Simulation summary

## Hf1 O2 in Pca2₁, no. 29, Si_Hf-C_O pair, charge -1, spin 1/2, on the O site with 4 Hf at a mean 2.18 Å, about C1 symmetry, nucleus: Si with 3 O at 1.68 to 1.74 Å and 1 C at 1.86 Å, part of the defect, 1.86 Å from the atom with the most spin
DD-PBE0 on HSE06 geometries results
remark: this charge is never the stable one; the electron may be partly the host's own
net spin within the atom's Voronoi cell: 0.002 electrons